Calculated properties

| Crystal | Case | Method | Remark | Result |
|---|---|---|---|---|
| bare m-HfO<sub>2</sub>(-111) | band of the Hf-Cl stretch of Cl bonded to Hf (one mode per cell) at the reacting site after the step MoCl5 → MoCl4* + Cl*, cell area 1.3 nm² | rev-vdW-DF2 | the product may have lower forms | mean bond length ⟨r⟩ of the stretching bonds 2.407 Å |
| OH-terminated α-cristobalite SiO<sub>2</sub>(101) with 4.9 single Si-OH groups per nm² | band of the symmetric C-H stretch of CH3 bonded to C (6 modes per cell) at the reacting site after the step O-H* + Hf(NEt2)4 → O-Hf(NEt2)3* + HNEt2, cell area 1.6 nm² | r2SCAN+rVV10 | the product may have lower forms | mean bond length ⟨r⟩ of the stretching bonds 1.094 Å; Cartesian force constant of the bonded pair projected onto the bond axis 29.6 eV/Å² |